compound; case; method; remark; result
gaseous Nb(OH)3Cl2; -; ωB97X-D3(BJ); -; permanent electric dipole moment (μ) 1.81 D
gaseous MoH(GeH3)Cl4; -; ωB97X-D3(BJ); -; permanent electric dipole moment (μ) 1.40 D
gaseous CoH(EtCp); -; ωB97X-D3(BJ); -; permanent electric dipole moment (μ) 1.73 D
gaseous PtCl2(PMe3); name: dichloro(trimethylphosphine)platinum; ωB97M-V without VV10//ωB97X-D3(BJ); -; magnitude of the dipole moment 6.29 D
gaseous MoH(CH3O)(EtCp)2; -; ωB97X-D3(BJ); -; permanent electric dipole moment (μ) 1.80 D
gaseous IrH(CH2CHCH2)(CH3O)(CO)3; -; ωB97X-D3(BJ); -; permanent electric dipole moment (μ) 2.33 D
gaseous MoH(CH2CHCHCH2)2(OH); -; ωB97X-D3(BJ); -; permanent electric dipole moment (μ) 1.57 D
gaseous Cu(acac)(NH2)2; acac: acetylacetonate; ωB97X-D3(BJ); -; permanent electric dipole moment (μ) 3.48 D
gaseous Sn(OOH)Cl3; -; ωB97X-D3(BJ); -; permanent electric dipole moment (μ) 1.40 D
gaseous triplet IrH2(NH2)(PF3)3; -; ωB97X-D3(BJ); "a species has a lower, rearranged form; a species is a high-lying triplet, not what would really form"; permanent electric dipole moment (μ) 4.05 D
gaseous Ti(CH3S)F3; -; ωB97X-D3(BJ); -; permanent electric dipole moment (μ) 2.24 D
gaseous Al(CH3CH(CH3)O)(GeH2CH3)(CH3); -; ωB97X-D3(BJ); -; permanent electric dipole moment (μ) 0.69 D
gaseous Zr(N(CH3)2)3I; -; ωB97X-D3(BJ); -; permanent electric dipole moment (μ) 3.95 D
gaseous Mo(C2H5)2Cl2; -; ωB97X-D3(BJ); -; permanent electric dipole moment (μ) 5.66 D
gaseous Al(CH3CH(CH3)O)(CH3)I; -; ωB97X-D3(BJ); -; permanent electric dipole moment (μ) 1.11 D
gaseous Al(CH3S)(CH3)2; -; ωB97X-D3(BJ); -; permanent electric dipole moment (μ) 1.82 D